r2SCAN+U run on triclinic SrZnNi(PO4)2 (space group P-1) finished: net spin moment = 0.00 μB per atom
HSE06+D3 run on orthorhombic Cu3NbSe2S2 (space group Cmm2) finished: volume = 20.6 Å³ per atom
r2SCAN meta-GGA run on hexagonal Ni7B3 (space group P63mc) finished: bulk modulus B0 = 244 GPa
r2SCAN meta-GGA run on orthorhombic BaPtIn2 (space group Cmcm), (112) surface plane finished: workfunction = 3.24 eV